## adsorbate-free Ru (0001) facet, surface Ru atom (bonded to H and 9 Ru, and to C of the adsorbate; level with the adsorbate-free surface's top heavy atom) beside intact adsorbed CpH, adsorbate coverage of 0.99 per nm²
RPBE ΔSCF on r2SCAN+rVV10 geometries results
remark: its lab check passed, but had no case like this
core-level Ru 3d5/2 binding energy (from the Fermi level, calibrated to one measured line): 279.72 eV
core-level Ru 3d5/2 binding-energy shift (relative to the substrate's own line): -0.28 eV